| formula | space group | case | method | remark | result |
|---|---|---|---|---|---|
| amorphous SiO2 | - | one NO molecule, at one cell's bottleneck, in a ring of 7 Si and 7 O atoms, centred 2.07 Å from the nearest atom of the undisturbed glass, closest contact N to O 2.58 Å | r2SCAN+rVV10 | not checked against measurements; a learned potential made the glass; the search can miss sites where the gas takes an electron or reacts | barrier to permeation (highest point of the easiest path through the glass, relative to the free gas) 0.50 eV; barrier to diffusion (highest point of the easiest path through the glass, relative to the lowest site) 0.86 eV; zero-point correction to the barrier to permeation 0.04 eV |
| Mg(OH)⁺(g) → Mg(g) + OH⁺(g) | - | - | ωB97M-V//ωB97X-D3(BJ) | not checked against measurements | dissociation energy at 0 K 8.49 eV |
| two-atom system of uncharged Pd and Hf in free space | - | zero of energy at infinitely separated atoms, lowest electronic state obtained | scalar-relativistic ωB97M-V | not checked against measurements | interaction energy (0.8 Å apart) 638.5 eV; interaction energy (0.9 Å apart) 375.6 eV; interaction energy (1 Å apart) 225.4 eV |
| C | Fd3̄m | Beᵢ diffusion, path: the lowest for long-range travel, charge +2 | HSE06 | the same calculation in r2SCAN missed its lab check | migration volume (positive if pressure raises the barrier) 1.3 Å³; slope of the migration barrier with tensile biaxial strain in the (001) plane -65 meV/%; slope of the migration barrier with tensile strain under uniaxial stress along [110] (minimum over orientations) -73 meV/%; slope of the migration barrier with tensile strain under uniaxial stress along [110] (maximum over orientations) 9 meV/% |
| oxygen vacancy with 2 incorporated hydrogen atoms near the interface of amorphous Al₂O₃ on amorphous InGaZnO₄ | - | at a depth of 1.6 Å in amorphous InGaZnO₄ from interface 2 | HSE06 | one site in one model | net spin moment (charge state +2) 0.00 μB |
| water attack on BF₂–OSi(OH)₃ with B–O bond rupture in the aqueous phase (molecular model of borosilicate glass) | - | 3 additional explicit water molecules, pure water, associative mechanism | DLPNO-CCSD(T)/CBS//B3LYP-D4 plus ωB97M-V/SMD solvation | this method missed its lab check | Gibbs energy of the reactant complex relative to the separated reactants (25 °C) 7.9 kJ/mol; Gibbs energy of the first intermediate relative to the separated reactants (adduct, 25 °C) -30.7 kJ/mol; Gibbs energy of the second transition state relative to the separated reactants (3 H transfers, 25 °C) -4.0 kJ/mol; Gibbs energy of the second intermediate relative to the separated reactants (adduct, 25 °C) -7.4 kJ/mol; Gibbs energy of the third transition state relative to the separated reactants (B-O breaks, 25 °C) 11.9 kJ/mol; Gibbs energy of the product complex relative to the separated reactants (25 °C) -16.8 kJ/mol |
| an isolated pair of neutral V and Co atoms | - | lowest electronic state found, relative to the separate atoms | scalar-relativistic r2SCAN | not checked against measurements; r2SCAN's free V atom has a configuration that isn't the lowest in CCSD(T); r2SCAN's free Co atom has a configuration that isn't the lowest in CCSD(T) | interaction energy (0.8 Å apart) 162.9 eV; interaction energy (0.9 Å apart) 94.18 eV; interaction energy (1 Å apart) 53.70 eV; interaction energy (1.1 Å apart) 29.46 eV; interaction energy (1.2 Å apart) 15.03 eV; interaction energy (1.3 Å apart) 6.864 eV |
| oxygen vacancy in amorphous In–Ga–Zn–O (In:Ga:Zn = 5:1:3) | - | model 6 (168 atoms/cell), Fermi level at E_C, reservoir ½O₂ | HSE06 | a learned potential made the glass; not checked against measurements | lowest formation energy plus long-range migration barrier (charge +2) 2.63 eV |
| H-transfer step from adsorbed CH₃CHCHCH₂ to the Mo(110) surface, CH₃CHCHCH₂* → CH₂CHCHCH₂* + H* | - | - | harmonic transition-state theory on optB88-vdW//rev-vdW-DF2 | the same calculation in rev-vdW-DF2 missed its lab check on barriers | log10 of the forward rate constant in s⁻¹ (200 °C) 10.4; log10 of the forward rate constant in s⁻¹ (300 °C) 10.9; log10 of the forward rate constant in s⁻¹ (400 °C) 11.3; log10 of the backward rate constant in s⁻¹ (300 °C, per site at unit coverages) 5.9 |
| low-density a-InGaZnO₄ model with ρ = 4.75 g·cm⁻³ | - | O atom (of a hydroxyl; neighbours In at 2.18 Å (which has 5 O), In at 2.26 Å (5 O), In at 2.28 Å (5 O); H at 0.999 Å; 1.0 Å from the defect) at interstitial H (charge +1; as a hydroxyl; nearest metals In at 2.5 Å, In at 2.5 Å, Zn at 2.6 Å, In at 2.7 Å and In at 2.7 Å) | LAK on r2SCAN geometries | such values missed their lab check; a learned potential made the glass | quadrupole coupling C_Q of ¹⁷O -4.71 MHz; field-gradient asymmetry η 0.38 |
| HCl* → Cl* + H* on Si-terminated NbSi₂(101̄2) | - | - | RPBE//rev-vdW-DF2 | the saddle has no imaginary mode on a rigid slab; the saddle is mainly another motion than the bond's breaking | activation barrier from the adsorbed reactant 0.12 eV; energy of the transition state relative to the gas-phase reactant 0.14 eV |
| gaseous ZnEt(SiMe3) | - | name: ethyl(trimethylsilyl)zinc | PBE0-D3(BJ)//ωB97X-D3(BJ) | not checked against measurements | vertical ionization energy 7.77 eV; adiabatic ionization energy 7.24 eV |
| gaseous BH2(OEt) | - | name: ethoxyborane | binary-encounter-Bethe (BEB) theory on Hartree-Fock orbitals with an ωB97M-V threshold | not checked against measurements | total electron-impact ionization cross section at 100 eV 8.89 Å²; total electron-impact ionization cross section at 200 eV 7.21 Å²; total electron-impact ionization cross section at 500 eV 4.30 Å²; total electron-impact ionization cross section at 1000 eV 2.62 Å² |
| the aqueous reaction H2O + H14Si9 (SMILES [SiH2]1[SiH]2[SiH2][SiH]3[SiH2][SiH]1[SiH2][SiH]3[SiH2]2) → H16OSi9 (SMILES O[SiH]1[SiH2][SiH]2[SiH2][SiH2][SiH2][SiH]([SiH2]1)[SiH2]2) | - | undissociated molecules at 1 mol/L in pure water, no explicit solvent | ωB97M-V/C-PCM//B3LYP-D4 | checked against only a few measurements | Gibbs energy of reaction at 25 °C -43.9 kJ/mol |
| antipolar Pbca-Hf₀.₅Zr₀.₅O₂ with 6.25% of the host cations replaced by cerium | - | fully relaxed, single Hf₁₅Zr₁₅Ce₂O₆₄ SQS | LDA | not checked against measurements | energy relative to the polar Pca21 phase -11.7 meV per formula unit |
| hydroxylated monoclinic ZrO2(-111), with 4.5 bridging OH per nm² | - | HfCl4 adsorbed on a full inhibitor layer of butylphosphonic acid (bound by BuPO3H2 + OH* → PC4H10O3* + H2O; 4.5 per nm²), 1.33 nm² cell | optB88-vdW//r2SCAN+rVV10 | not checked against measurements; includes a rearrangement of the surface; the reference layer relaxed to a lower form | molecular adsorption energy (negative if bound) -1.28 eV |
| adsorbed CH₂C(OH)CHCO on Rh(111) | - | - | r2SCAN+rVV10//rev-vdW-DF2 | the same calculation in rev-vdW-DF2 missed its lab check; the slab's lower magnetic state isn't used | adsorption energy (negative if bound) -3.59 eV; formation energy (against CH4(g), H2O(g) and H2(g)) 4.23 eV |
| β-Si₃N₄(0001) with 6.0 NH₂/nm² and 6.0 NH/nm² | - | band of the N-H stretch of weakly hydrogen-bonded NH bonded to two Si (one mode per cell) at the reacting site after the step N-H* + SiH2I2 → N-SiH2I* + HI, simulation cell of 1.5 nm² | PBEsol | not checked against measurements; the product may have lower forms | infrared intensity (per cell, field normal to the surface) 21 km/mol |
| H at an interstitial site near the interface between (001)-oriented silicon and its SiO₂ overlayer in model 2 | - | within amorphous SiO₂, 5.3 Å off interface 1, attached to 1 O in charge state q = +1, to 1 Si in charge state q = -1 | HISS | one site in one model; one charge is only metastable; the same calculation in HSE06 missed its lab check | transition level above valence band of Si (+1/0) 1.55 eV |
| gas-phase dissociation InMe2(OAc) → InMe2 + OAc | - | - | B2GP-PLYP-D3(BJ)//ωB97X-D3(BJ) | not checked against measurements | bond dissociation energy at 0 K 4.56 eV |
| TaC | Fm-3m | O migration by the interstitial mechanism, under 1 bar each of H2O and H2, as if the solution stayed dilute and no compound formed | PBEsol + harmonic transition-state theory on rescaled r2SCAN geometries and vibrations | not checked against measurements | log10 of the permeability in atoms/(m s) (100 °C) -53.5; log10 of the permeability in atoms/(m s) (400 °C) -20.6; log10 of the permeability in atoms/(m s) (800 °C) -5.2 |
| the aqueous cleavage of the Ga-P bond of GaCl2(H2O)-PH2 (a cluster model of GaP) by H3PO4 | - | 3 further explicit waters, etchant at 1 mol/L, a path on which the metal first binds the new group | PBE0-D3(BJ)/SMD//B3LYP-D4 | this method missed its lab check; includes the metal's uptake of water; the metal may hold too few waters | Gibbs energy of the product complex relative to the separated reactants (25 °C) -15.9 kJ/mol |
| layered hexagonal (held flat) GaN with Be on 12.5% of the cation sites and compensating vacancies on 4.17% of the N sites | - | stress-free, one quasi-random Ga42Be6N46 cell | r2SCAN | not checked against measurements | lattice constant a 3.274 Å; lattice constant c 4.738 Å |
| the gas-phase ligand exchange Ti(N(CH3)2)4 + Al(CH3)3 → Ti(N(CH3)2)3(CH3) + Al(N(CH3)2)(CH3)2 | - | - | r2SCAN-D4//ωB97X-D3(BJ) | not checked against measurements | reaction enthalpy at 298 K 7.8 kJ/mol |